With HSE06 hybrid DFT, we obtain for AgBC4N4 (space group P-43m, #215) a net spin moment of 0.0 μB/atom.
Calculations on RbAgIn (space group P21/m) with r2SCAN meta-GGA yield a net spin moment of 0.0 μB/atom.
With HSE06 hybrid DFT, we obtain for alpha-LiFeO2-type InLiO2 a net spin moment of 0.0 μB/atom.
Calculations on the scandium zirconium telluride ScZrTe4 (space group P2/m, #10) with r2SCAN+D4 yield a net spin moment of 0.0 μB/atom.
With r2SCAN+rVV10, we obtain for the lanthanum vanadium germanide LaVGe3 (space group P6_3/mmc, #194) a net spin moment of 0.0 μB/atom.
With HSE06 hybrid DFT, we obtain for the platinum titanium oxide PtTiO4 (space group Cmmm, #65) a net spin moment of 0.0 μB/atom.
Calculations on the Zr-Nb-Sn compound ZrNbSn (space group I4/mmm, #139) with r2SCAN meta-GGA yield a net spin moment of 0.0 μB/atom.
Calculations on BiAlO2 (space group P63/mmc) with r2SCAN meta-GGA yield a net spin moment of 0.0 μB/atom.
With r2SCAN meta-GGA, we obtain for the Ti-Mn-Pt compound TiMnPt2 (space group P4/mmm, #123) a net spin moment of 0.7 μB/atom.
Calculations on the Sc-Mg-Cd compound ScMg11Cd (space group C2/m, #12) with r2SCAN meta-GGA yield a net spin moment of 0.0 μB/atom.
With r2SCANh, we obtain for AsCa16O48Sn15 (space group P-1, #2) (remark: the magnetic order is undecided) a net spin moment of 0.0 μB/atom.
With r2SCAN meta-GGA, we obtain for the Ba-Pd-Zn compound BaPd3Zn2 (space group P6/mmm, #191) a net spin moment of 0.0 μB/atom.
With r2SCAN meta-GGA, we obtain for the zirconium cobalt germanide ZrCoGe3 (space group Cmmm, #65) a net spin moment of 0.0 μB/atom.
With r2SCAN meta-GGA, we obtain for the hafnium beryllium nitride Hf4BeN2 (space group Cmcm, #63) a net spin moment of 0.0 μB/atom.
Calculations on the silver zinc indium telluride AgZnInTe3 (space group C222, #21) with r2SCAN+rVV10 yield a net spin moment of 0.0 μB/atom.
With r2SCAN meta-GGA, we obtain for the hafnium tin carbide Hf2Sn2C (space group P-3m1, #164) (remark: the magnetic order is undecided) a net spin moment of 0.1 μB/atom.
Calculations on Al8C32PN15H32Br24 (space group P1, #1) with r2SCAN+D4 yield a net spin moment of 0.0 μB/atom.
Calculations on InAlTe3 (space group Cc) with r2SCAN+rVV10 yield a net spin moment of 0.0 μB/atom.
Calculations on Ca2CoOsSi2 (space group P-4m2) with r2SCAN meta-GGA yield a net spin moment of 0.0 μB/atom.
With r2SCAN meta-GGA, we obtain for the strontium magnesium antimonide SrMg2Sb2 (space group P-3m1, #164) a net spin moment of 0.0 μB/atom.
Calculations on the Sc-Zr compound Sc3Zr2 (space group C2/m, #12) with r2SCAN meta-GGA (remark: the magnetic order is undecided) yield a net spin moment of 0.3 μB/atom.
With r2SCAN meta-GGA, we obtain for the lithium iron phosphide LiFe2P2 (space group I4/mmm, #139) a net spin moment of 0.3 μB/atom.
Calculations on the copper niobium oxide CuNb3O8 (space group P2_1/c, #14) with GGA-PBEsol yield a net spin moment of 0.0 μB/atom.
Calculations on the Tm-Al compound Tm3Al4 (space group Cmcm, #63) with r2SCAN meta-GGA (remark: 4f moments left out) yield a net spin moment of 0.0 μB/atom.